{"compound": "Zn5S2Se2Te", "space_group": "Imm2", "system": "(100) surface, 8.0 Å film", "method": "PBE", "electron affinity [eV]": 3.3}